Calculated properties

| Crystal | System | Theory | Remark | mol. frac. at temp. where VP is 1 Torr |
|---|---|---|---|---|
| gaseous In2(C2H7N2)2(Me)4 in the saturated vapor over solid In2(C2H7N2)2(Me)4 (C2H7N2 has SMILES CN(C)[NH-]) | molecular crystal, space group P-1, 1 formula unit per primitive cell, hypothetical packing copied from the Ga analogue | rev-vdW-DF2 | this method missed its lab check on differences between like compounds; melting and decomposition are ignored; this method overstates metal-organics' vapor pressures, on average over tenfold; the real compound may be bridged, and far less volatile; this functional's sublimation energies depend on the pseudopotentials | 1 |
| gaseous Nb2Br10 in the saturated vapor over solid Nb2Br10 | crystal of discrete molecules packed in P-1, 1 f.u. in the primitive cell | r2SCAN-D4//rev-vdW-DF2 | the same calculation in rev-vdW-DF2 missed its lab check on differences between like compounds; melting and decomposition are ignored | 8.4e-06 |
| gaseous InC4H12Sb in the saturated vapor over solid In3(C2H6Sb)3(Me)6 (C2H6Sb has SMILES [CH3][Sb-][CH3]) | molecular crystal, SG P21/c, 4 f.u./primitive cell | r2SCAN-D4//rev-vdW-DF2 | the same calculation in rev-vdW-DF2 missed its lab check on differences between like compounds; melting and decomposition are ignored; this method overstates metal-organics' vapor pressures, on average over tenfold; a very soft mode may overstate the entropy and pressure | 8.4e-05 |
| gaseous ZrC20H40O5 in the saturated vapor over solid Zr2(thd)2(OiPr)6 | molecular crystal, space group P-1, 1 formula unit per primitive cell, an ordered model of a disordered crystal | PBE0-D4//rev-vdW-DF2 | the same calculation in rev-vdW-DF2 missed its lab check on differences between like compounds; melting and decomposition are ignored; this method overstates metal-organics' vapor pressures, on average over tenfold; a very soft mode may overstate the entropy and pressure | 0.56 |
| gaseous Pb2Br4 in the saturated vapor over solid PbBr2 | chain structure, space group Pnma, 4 formula units per primitive cell | r2SCAN-D4//rev-vdW-DF2 | the same calculation in rev-vdW-DF2 missed its lab check on differences between like compounds; melting and decomposition are ignored; the crystal's vibrations may need more k-points | 0.061 |
| gaseous MnC5O5 in the saturated vapor over solid Mn2(CO)10 | molecular crystal, SG C2/c, 2 f.u./primitive cell | PBE0-D4//rev-vdW-DF2 | the same calculation in rev-vdW-DF2 missed its lab check on differences between like compounds; melting and decomposition are ignored; this method overstates metal-organics' vapor pressures, on average over tenfold | 2.5e-07 |
| gaseous CuC8H17N2 in the saturated vapor over solid Cu2(iPr-amd)2 | molecular crystal, SG C2/c, 4 f.u./primitive cell | r2SCAN-D4//rev-vdW-DF2 | the same calculation in rev-vdW-DF2 missed its lab check on differences between like compounds; melting and decomposition are ignored; this method overstates metal-organics' vapor pressures, on average over tenfold; a very soft mode may overstate the entropy and pressure | 8.7e-21 |
| gaseous Al2(C2H6NO)2(Et)4 in the saturated vapor over solid Al2(C2H6NO)2(Et)4 (C2H6NO has SMILES NCC[O-]) | molecular crystal, SG P21/c, 2 f.u./primitive cell | r2SCAN-D4//rev-vdW-DF2 | the same calculation in rev-vdW-DF2 missed its lab check on differences between like compounds; melting and decomposition are ignored; this method overstates metal-organics' vapor pressures, on average over tenfold | 0.99 |
| gaseous Nb2I10 in the saturated vapor over solid Nb2I10 | crystal of discrete molecules packed in P-1, 1 f.u. in the primitive cell | PBE0-D4//rev-vdW-DF2 | the same calculation in rev-vdW-DF2 missed its lab check on differences between like compounds; melting and decomposition are ignored; the crystal's vibrations may need more k-points | 1.6e-06 |